Simulation summary

When Au$_3$Rb$_2$ [Immm, No. 71] is calculated with r2SCAN, the hyperbolic bandwidth is 0.20 eV, the CIELAB chroma is 6, the L* colour parameter is 70, the a* (+ red, − green) is -6, the b* component in CIE L*a*b* color space is -2 and the minimum plasma energy over polarizations is 2.13 eV.

We ran Boltzmann equation in r2SCAN+rVV10 on SnIn$_2$CdAs$_4$ [I-42m, No. 121] (remark: without scattering by electrons) and found that its κ$_L$,max/κ$_L$,min at 300 K (r2SCAN, BTE) is 1.04, its smallest eigenvalue of the κ$_L$ tensor at 300 K (r2SCAN-BTE) is 12.10 W/mK and its average κ$_{lat}$ (r2SCAN+vdW, 300 K) is 12.43 W/mK.

When the (101) surface of Ga$_3$SrGe [I4mm, No. 107] is calculated with r2SCAN, the surface energy per unit area is 0.7 J/m^2.

We ran r2SCAN+rVV10 on ThNF [R-3m, No. 166] and found that its heat of formation is -3.2 eV/atom.

When HgNb2Te4 [P3m1] is calculated with r2SCAN+rVV10, the calculated band gap is 0.0 eV.

When Ti$_3$Ca$_2$O$_8$ [C2/m, No. 12] is calculated with HSE06, the atomic volume is 12 Å³ per atom.

When ScC [Pnma] is calculated with r2SCAN, the atomic volume is 12 Å³ per atom.

We ran r2SCAN on Pd$_{12}$Ba$_2$As$_7$ [P-3, No. 147] and found that its heat of formation is -0.6 eV/atom.

We ran HSE06 on In$_2$CdGeAs$_4$ [I-42m, No. 121] and found that its N$_v$*K* (electrons, HSE06) is 0.8, its HSE06 conduction-band effective mass in the light-mass direction is 0.03 m₀, its largest principal electron effective mass (HSE06) is 0.04 m₀, its HSE06 minimum direct CB1–CB2 splitting near the CBM is 1.39 eV, its assured Fermi surface complexity factor for electrons from HSE06 is 0.8 and its assured m*$_{DOS}$,e (HSE06) is 0.03 m₀.

We ran r2SCAN+U+rVV10 on perovskite CrTlO$_3$ and found that its G is 92 GPa and its Young's modulus of elasticity is 240 GPa.

When Y3Ge3Si2 [P-62m] is calculated with r2SCAN, the net magnetization is 0.0 μB/atom.

When the (001) surface of ordered Hf$_{0.5}$Zr$_{0.5}$O$_2$ [P-4m2, No. 115] is calculated with r2SCAN, the surface energy per unit area is 1.4 J/m^2.